Simulation summary

r2SCAN+rVV10 run on cubic NaF(100) on top of cubic RbHgF₃(100) finished: work of separation = 0.760 J/m², shortest distance across = 2.37 Å, interface dipole = -0.359 eV
DFT-r2SCAN run on Tl₃In₅Se₈ in P422 finished: density = 6.57 g/cm³, energy above competing phases = 29 meV/atom, cohesive energy = 3.05 eV/atom
r2SCAN+rVV10 run on hexagonal Ho(0001) on top of tetragonal CdZnTe₂(112) [zincblende (110)] finished: shortest distance across = 2.93 Å, interface dipole = -0.861 eV
r2SCAN+rVV10 run on Im-3m Ta(110) on Pnma SrHfO3(001) finished: shortest distance across = 1.95 Å, interface dipole = 2.11 eV